We ran rev-vdW-DF2 with spin-orbit coupling on a Janus H-MoSTe monolayer (Te-Mo-S, S facing up) on a single MoSe2 layer in AbA CaC registry (sites labeled bottom to top, uppercase for anions and lowercase for cations, strained to the same lattice parameter) (remark: not checked against measurements) and found that its calculated band gap E_g is 0.75 eV.
When one impact of a neutral 50 eV Ar atom on p(2×2) buckled-dimer model of the bare Si0.5Ge0.5(100) surface (incident at 30° from the normal, on a line that passes 1.60 Å from Ge 1.5 Å below the top and 0.75 Å from Ge 2.9 Å below the top, slab at 0 K, depths below the host's highest atom, negative above it) is calculated with r2SCAN molecular dynamics (remark: one trajectory, not a mean), the instantaneous slab kinetic energy (t = 166.2 fs) is 5.24 eV and the instantaneous slab kinetic energy (t = 502.2 fs) is 4.54 eV.
We ran DFT (PBEsol) on a random distribution of W on the Al sublattice of CuAl2 [I4/mcm, No. 140] (c = 11.9/100 per lattice site, or 18% relative to Al sites only) (remark: a cell changed shape, which a film might not allow) and found that its DOS at E_F is 0.40 states/(eV atom).
We ran PBEsol on HSE06 geometries on a Rh atom occupying a Zr lattice site (Rh_Zr) in monoclinic ZrO2 [P21/c, No. 14] (charge 0, spin 1/2, about C1 symmetry, nucleus: Rh with 6 O at 1.90 to 2.21 Å, part of the defect and with the most spin) and found that its N↑ − N↓ in the atom's Voronoi cell is 0.590 electrons.